Calculated properties

- zinc-blende beryllium sulfide (110) surface: DD-RSH-CAM, with the vacuum from r²SCAN electron affinity χ calculated with DD-RSH-CAM 2.75 eV, ionisation energy of the most stable surface (DD-RSH-CAM) 7.43 eV